DFT results

crystal & system & method & remark & result \\
\hline
substitutional H at a site 1.2 Å below the Cu(110) surface & including vacancy formation, with H sitting at the side of the vacancy & rev-vdW-DF2 & metastable, as a structure with a displaced host atom lies lower & vertical offset of H above the highest atoms of the clean substrate 0.30 angstrom; deviation of the hydrogen atom from the regular lattice position 2.10 angstrom; minimum H–Cu interatomic distance 1.74 angstrom; H Bader charge -0.25 e; maximum displacement of the host atoms 0.18 angstrom \\
subsurface interstitial H under the Ru(10-11) surface & the most weakly bound atom of an adsorbed layer of 10.6 H atoms/nm² (7 per cell), with the others left on the surface, most stable site 2.15 to 4.3 Å deep & rev-vdW-DF2 & - & vertical offset of H above the highest atoms of the clean substrate -4.18 angstrom; minimum H–Ru interatomic distance 1.93 angstrom; distance from H to its nearest H neighbor in the adlayer 5.16 angstrom; H Bader charge -0.18 e \\